DFT results

formula; space group; method; result
tetragonal Li2HgGeTe4; I-42m, No. 121; HSE06+D3; theoretical band gap 1.3 eV
tetragonal intermetallic Li2CaAg4; I4/mmm, No. 139; phonons alone in r²SCAN, at 300 K; mean free path of electrons at 300 K 16.7 nm
rhombohedral intermetallic Hf3TaPbBi3; R3, No. 146; DFT-r2SCAN; energy of formation 0.0 eV per atom
hexagonal yttrium ruthenium boride YRu3B2(10-11) surface; P6/mmm, No. 191; r²SCAN+rVV10; surface energy 2.7 J/m²
monoclinic thallium cadmium niobium oxide Tl4CdNb2O8; C2/m, No. 12; DFT-HSE06; volume 22 Å³ per atom
rhombohedral Cu3Mg2SbO6; R-3c, No. 167; r²SCAN+rVV10; "density 5.40 g/cm³; energy above competing phases -11 meV/atom; cohesive energy 4.73 eV/atom"
tetragonal tantalum niobium oxide Ta2Nb6O; I4/mmm, No. 139; DFT-r2SCAN; theoretical band gap 0.0 eV
monoclinic strontium yttrium titanium nitride SrYTiN3; C2/c, No. 15; DFT-r2SCAN; bulk modulus 110 GPa